Computed values

CaLa2SnO6 (R-3), Ta substituting for Sn, 1 in 4; LDA; total magnetization of the cell: 0.999 Bohr magnetons; max. atomic spin moment m_s: 0.416 Bohr magnetons